DFT results

Calculations on the (110) surface of ScHfCoZn in P4mm (4.5 Å film) with PBEsol yield a work function of 3.79 eV.
Calculations on a sheet of Sb3Se4 in R-3m (2 layers) with r2SCAN+D3(BJ) yield a work function of 4.53 eV.